Simulation summary

With LC-ωPBE-D3(BJ)/SMD//B3LYP-D4, we obtain for the reaction in water of the OH⁻ anion with the silicon nitride model compound Si(NH<sub>2</sub>)<sub>3</sub>-NH<sub>2</sub> to break the Si–N bond (3 extra explicit H2O, [etchant] = 1 M, associative pathway) (remark: this method missed its lab check; the change with temperature is unreliable; ωB97M-V's Si-N barriers are far below those from measured etch rates) a log10 of the Eyring rate constant per bond (s⁻¹) at 80 °C and 1 M etchant of -0.2. Calculations on gaseous NbOBr (name: bromooxoniobium) with ωB97X-D3(BJ) yield an internuclear separation R(Nb–O) of 1.676 Å, an internuclear separation R(Nb–Br) of 2.466 Å and a Br–Nb–O angle of 119 degrees. With ωB97M-V//ωB97X-D3(BJ), we obtain for the gas-phase dissociative ionization e⁻ + Cr(CO)6 → Cr(CO)5 + CO⁺ + 2 e⁻ a 0 K thermochemical limit for the reaction of 15.85 eV. With HSE06 ΔSCF on r²SCAN geometries, we obtain for an O atom (neighbours Ga at 1.83 Å (which has 4 O), Zn at 1.95 Å (4 O), In at 2.04 Å (6 O); 2.49 Å from the defect) at interstitial H (charge -1; as H on metal; nearest metals Zn at 1.6 Å, Zn at 1.7 Å, Zn at 2.9 Å, In at 2.9 Å and Ga at 3.0 Å) in amorphous InGaZnO_x (In/Ga/Zn molar ratio 5/1/3) (remark: not checked against measurements; a learned potential made the glass; usually not the lowest form at this charge; without the cell's charged background, about 0.2 eV higher per unit of positive charge) an O 1s XPS binding energy shift vs. the mean over O atoms in the defect-free film of -0.43 eV. With ωB97M-V//ωB97X-D3(BJ), we obtain for gaseous SnCl2(OtBu) (name: (tert-butoxo)dichlorotin) a Cl 3p character of the added electron's orbital in the geometry-optimised anion of 32 %, a Sn 5s character of the added electron's orbital in the geometry-optimised anion of 31 %, a Sn 5p character of the added electron's orbital in the geometry-optimised anion of 25 %, an O 2p character of the added electron's orbital in the geometry-optimised anion of 6 % and a root-mean-square orbital radius r<sub>rms</sub> of the excess electron (relaxed anion) of 2.2 Å. Calculations on the reaction CH3* + H* → CH4(g) (recombinative desorption) at the two atoms of one dimer (Ge-CH3 and Ge-H) on otherwise H-passivated Si(001)-2×1 surface (periodic surface cell, 2.36 nm²) with transition-state theory on r²SCAN+rVV10 (remark: this method missed its lab check on barriers) yield a log10 k (k in s⁻¹) at 400 °C of -4.6, a log10 k (k in s⁻¹) at 600 °C of -0.4, a log10 k (k in s⁻¹) at 800 °C of 2.2 and a log10 k (k in s⁻¹) at 1000 °C of 4.0. Calculations on the aqueous cleavage of the Sn-O bond of Sn(OH)3-OZn(OH)(H2O)2 (a cluster model of an oxide of In, Ga, Zn or Sn, such as IGZO or ITO) by HF2⁻ (3 additional explicit waters, etchant concentration 1 mol L⁻¹, via initial coordination of the entering ligand to the metal, not the lowest route located) with ωB97M-V/SMD//B3LYP-D4 (remark: this method missed its lab check; the metal has fewer neighbors than in many solids, so may react far more easily than its film; the metal may hold too few waters; ωB97M-V's barriers on metals are below measured ones; forms with a further bridge, which can be much lower, were left out) yield a ΔG‡(25 °C, largest rise from reactants or any earlier minimum) of 70.7 kJ/mol. With HSE06 on r²SCAN geometries, we obtain for ZnO (P63mc) with B on 2.78% of the Zn sites (1.2×10²¹ cm⁻³) (periodic array of neutral dopants, at the undoped r2SCAN lattice, no spin-orbit coupling) (remark: this method missed its lab check) a calculated E<sub>g</sub>(doped) − E<sub>g</sub>(undoped), taken between host-like band edges of -0.168 eV. With B2GP-PLYP-D3(BJ)//ωB97X-D3(BJ), we obtain for gaseous MoCl2(NCMe) (name: (acetonitrile)dichloromolybdenum) (remark: not checked against measurements; a ground state's spin is unsure) an adiabatic EA of 1.62 eV and a vertical photodetachment energy of the anion of 2.33 eV. Calculations on the reaction Hf* + 4 Cl* + 2 C2H6(g) → Hf vacancy + HfCl2(C2H5)2(g) + 2 HCl(g) at a top Hf atom (originally bonded to 4 O and 3 Cl) on Cl-terminated (-111) surface of monoclinic HfO<sub>2</sub> with 9.2 Cl atoms per nm² (1.31 nm^2 surface supercell) with RPBE//r²SCAN+rVV10 (remark: r2SCAN+rVV10 missed its lab check on which materials etch; includes the strain of a crowded layer; may include a rearrangement of the surface) yield an energy of the overall reaction per atom removed of 1.94 eV. With r²SCAN, we obtain for C incorporated on the P sublattice (CP) in zinc-blende boron phosphide (q = -1) a C self-force constant (same in all directions) of 20.7 eV/Å². With B3LYP-D4/C-PCM, we obtain for the fourth intermediate in the aqueous cleavage of the Si-N bond of Si(NH2)2F-NHSiH3 (a cluster model of silicon nitride) by water (helped by H3PO4) (3 further explicit waters, etchant at 1 mol/L, associative path; at this point: adduct) an internuclear distance of the scissile Si–N bond to the leaving group of 1.828 Å. Calculations on the reaction B-N + HF → B-F + H-N of one molecule with one B-N bond in sp²-bonded amorphous BN (one bond selected for low product energy, r = 1.51 Å, CN(attacked B) = 3 N, CN(leaving N) = 3 B, angles to the bond at the leaving atom 105° and 135°) with r²SCAN+rVV10 (remark: the glass is a bond-switching model; the molecule splits at another bond first) yield a ZPE(products) − ZPE(free reactant molecule) − ZPE(empty glass) of 0.16 eV. Calculations on a Ga atom (neighbours O at 1.84, 1.85, 1.87 and 1.89 Å; nearest metal Ga at 3.02 Å; 4.6 Å from the defect) at an O vacancy (charge +1; the missing O was bonded to 1 Ga and 2 Zn; nearest metals Ga at 1.6 Å, Zn at 1.9 Å, Zn at 1.9 Å, Zn at 3.4 Å and Zn at 3.5 Å) in amorphous ternary oxide containing gallium and zinc in a mole ratio of 1 to 1 with r²SCAN (remark: not checked against measurements; a learned potential made the glass; this method's Ga and In couplings were 30 to 70% too small in two measured radicals; the isotropic part lacks core polarization; this form is never the stable one in HSE06) yield an A<sub>iso</sub>(⁶⁹Ga) of 83.0 MHz, a gallium-69 principal hyperfine value of least magnitude of 80.3 MHz, an intermediate-magnitude principal value of the ⁶⁹Ga hyperfine tensor of 80.7 MHz and a principal ⁶⁹Ga HFCC (largest in magnitude) of 87.8 MHz. With HISS + transition-state theory with r²SCAN prefactors, we obtain for low-density amorphous InGaZnO<sub>4</sub> (5.24 g/cm³) with an O vacancy (avg. over sites) (remark: a learned potential made the glass; not checked against measurements) a log₁₀ Γ<sub>v</sub> (Γ<sub>v</sub> in s⁻¹), minimum-barrier vacancy hop, charge +2, T = 100 °C of 2.6, a log₁₀ Γ<sub>v</sub> (Γ<sub>v</sub> in s⁻¹), minimum-barrier vacancy hop, charge +2, T = 250 °C of 5.6 and a log₁₀ Γ<sub>v</sub> (Γ<sub>v</sub> in s⁻¹), minimum-barrier vacancy hop, charge +2, T = 400 °C of 7.3. Calculations on an O atom (bonded to 3 In; to 3 In and 1 Ga without the defect; 3.00 Å from the defect) at an O vacancy (charge +2; the missing O was bonded to 2 In and 1 Ga; nearest metals Ga at 2.5 Å, In at 2.5 Å, In at 2.6 Å, Ga at 2.7 Å and In at 3.4 Å) in amorphous In-Ga oxide (In:Ga = 1:1) with HSE06 on r²SCAN geometries (remark: such values missed their lab check; a learned potential made the glass) yield a nuclear quadrupole coupling constant C_Q of ¹⁷O of -3.22 MHz.